Calculated properties

rSCAN run on InAl2NP2 in P3m1 finished: electron band mass = 0.13 m₀
HSE06 run on La4Pd3O8 in I4/mmm, (001) biaxial strain, ε∥ = +1.6%, ε⊥ = 0 finished: electronic density of states near the Fermi level (within about 0.4 eV) = 0.134 states/eV per atom, E(ε) − E(0) = 10.07 meV atom⁻¹, average of the two in-plane principal stresses (tension taken as positive) = 6.642 GPa
HSE06 run on SnGe4Si7 in P3m1 finished: calculated minimum direct band gap = 0.607 eV
PBEsol run on LaAuPdIn in R3m finished: atomic volume = 22 A^3/atom
r2SCAN+rVV10 run on Y3Pt2CuAl3 in P-62m finished: atomic volume = 19 A^3/atom
LDA run on Cr3N2 in R-3m finished: electronic density of states near the Fermi level (within about 0.2 eV) = 0.778 states/eV per atom
HSE06 run on 1T-palladium diselenide in P-3m1, +1.5% shear, axes [0001] and [1-100] finished: softest optical mode frequency at q = 0 (negative if unstable) = 144.3 cm⁻¹
HSE06 run on Co2RhAl3 in Cmmm finished: calculated E_gap = 0.0 eV
r²SCAN run on Hf2ZrVN4 in Pmm2, on the lattice of Hf2ZrTaN4 finished: bulk resistivity at room temperature = 88 μΩ-cm
PBEsol run on InGa5Sb5As in P3m1 finished: arithmetic mean of the Voigt and Reuss shear moduli = 28.25 GPa, aggregate Young's modulus Y (VRH) = 71.52 GPa, elastic modulus C11 = 91.42 GPa, elastic modulus C12 = 32.63 GPa, elastic modulus C13 = 26.97 GPa, elastic modulus C33 = 102.5 GPa
PBEsol run on Mg3ZnS3Te in Pm finished: electron band mass = 0.22 m₀
r²SCAN run on K2PbSTe in P21/m, +1.2% shear, axes [100] and [010] finished: mean nearest-neighbor separation = 2.895 angstrom, minimum distance from Pb to its nearest neighbors = 2.564 angstrom, distance from Pb to its farthest first-shell neighbor = 2.564 angstrom